Simulation summary

At the r2SCAN meta-GGA level, CrYOTe2 [C2/m] (absolute temperature 600 K) shows a median speed (heat carriers along the worst direction) of 1.1 km/s and a median lifetime (heat carriers along the worst direction) of 4.6 ps.

At the r2SCAN+U+rVV10 level, rhombohedral chromium(III) bromide (absolute temperature 600 K) shows a median speed (heat carriers along the best direction) of 1.5 km/s and a median lifetime (heat carriers along the best direction) of 6.0 ps.

At the r2SCAN meta-GGA level, AgPdS2O8 [C2/m] (absolute temperature 300 K) shows a median speed (heat carriers along the worst direction) of 1.3 km/s and a median lifetime (heat carriers along the worst direction) of 5.0 ps.

At the r2SCAN+rVV10 level, Rb2P2S6 [Immm] (absolute temperature 300 K) shows a median speed (heat carriers along the worst direction) of 1.3 km/s and a median lifetime (heat carriers along the worst direction) of 7.3 ps.

According to r2SCAN+rVV10, strontium zirconium selenide [Pnma] (absolute temperature 600 K) has a median speed (heat carriers along the best direction) of 1.6 km/s and a median lifetime (heat carriers along the best direction) of 2.0 ps.

At the r2SCAN+rVV10 level, SrCr4Se8 [R-3m] (at 600 K) shows a median speed (heat carriers along the worst direction) of 1.1 km/s and a median lifetime (heat carriers along the worst direction) of 12 ps.

According to r2SCAN+rVV10, IrGaS3 [P21/m] (absolute temperature 600 K) has a median speed (heat carriers along the worst direction) of 1.1 km/s and a median lifetime (heat carriers along the worst direction) of 48 ps.

At the r2SCAN meta-GGA level, BaSn3O4 [P-62c] (at 600 K) shows a median speed (heat carriers along the best direction) of 2.0 km/s and a median lifetime (heat carriers along the best direction) of 5.5 ps.

According to r2SCAN+rVV10, AuRbS [Cmcm] (absolute temperature 300 K) has a median speed (heat carriers along the best direction) of 1.5 km/s and a median lifetime (heat carriers along the best direction) of 7.4 ps.

According to r2SCAN meta-GGA, trivanadium tetrasulfide [P63/m] (absolute temperature 300 K) has a median speed (heat carriers along the best direction) of 2.5 km/s and a median lifetime (heat carriers along the best direction) of 13 ps.

According to r2SCAN+U, Sr2CoInO5 [Cmc21] (at 300 K) has a median speed (heat carriers along the best direction) of 1.9 km/s and a median lifetime (heat carriers along the best direction) of 3.2 ps.

At the r2SCAN meta-GGA level, palladium diarsenide [C2/c] (absolute temperature 600 K) shows a median speed (heat carriers along the worst direction) of 1.5 km/s and a median lifetime (heat carriers along the worst direction) of 48 ps.

According to r2SCAN meta-GGA, Au2Nb [P6/mmm] (absolute temperature 300 K) (remark: These force constants put the top of the spectrum at 198 cm⁻¹, where frozen waves give 189, so the fit is doubtful) has a median speed (heat carriers along the worst direction) of 1.6 km/s and a median lifetime (heat carriers along the worst direction) of 10 ps.

According to r2SCAN+rVV10, InBr3 [C2/m] (at 600 K) has a median speed (heat carriers along the best direction) of 1.2 km/s and a median lifetime (heat carriers along the best direction) of 5.1 ps.

According to r2SCAN+rVV10, thorium oxide telluride [P4/nmm] (absolute temperature 300 K) has a median speed (heat carriers along the worst direction) of 1.1 km/s and a median lifetime (heat carriers along the worst direction) of 12 ps.

At the r2SCAN meta-GGA level, lead tetroxide [Pbam] (absolute temperature 300 K) shows a median speed (heat carriers along the worst direction) of 1.2 km/s and a median lifetime (heat carriers along the worst direction) of 19 ps.

At the r2SCAN+rVV10 level, ordered Hf0.5Ti0.5S3 [Pm] (absolute temperature 600 K) shows a median speed (heat carriers along the worst direction) of 1.8 km/s and a median lifetime (heat carriers along the worst direction) of 33 ps.

At the r2SCAN meta-GGA level, Hf2La2O5Se2 [I4/mmm] (absolute temperature 300 K) shows a median speed (heat carriers along the best direction) of 2.0 km/s and a median lifetime (heat carriers along the best direction) of 15 ps.

At the r2SCAN+U level, nickel(II) metavanadate [C2/m] (absolute temperature 600 K) shows a median speed (heat carriers along the best direction) of 3.2 km/s and a median lifetime (heat carriers along the best direction) of 0.49 ps.

According to r2SCAN meta-GGA, Hf2CuLaN4 [Cmcm] (absolute temperature 300 K) has a median speed (heat carriers along the best direction) of 2.0 km/s and a median lifetime (heat carriers along the best direction) of 4.7 ps.

According to r2SCAN meta-GGA, DyBi2O4Br [P4/mmm] (at 300 K) has a median speed (heat carriers along the worst direction) of 1.5 km/s and a median lifetime (heat carriers along the worst direction) of 47 ps.

At the r2SCAN+rVV10 level, AlTeS3 [P21/c] (absolute temperature 300 K) shows a median speed (heat carriers along the worst direction) of 1.1 km/s and a median lifetime (heat carriers along the worst direction) of 7.6 ps.

At the r2SCAN meta-GGA level, Be2CaN2 [I4/mcm] (absolute temperature 600 K) shows a median speed (heat carriers along the worst direction) of 2.6 km/s and a median lifetime (heat carriers along the worst direction) of 1.2 ps.

At the r2SCAN+rVV10 level, Cs2CoFeS4 [Fddd] (at 300 K) (remark: These force constants put the top of the spectrum at 387 cm⁻¹, where frozen waves give 444, so the fit is doubtful) shows a median speed (heat carriers along the worst direction) of 1.1 km/s and a median lifetime (heat carriers along the worst direction) of 7.3 ps.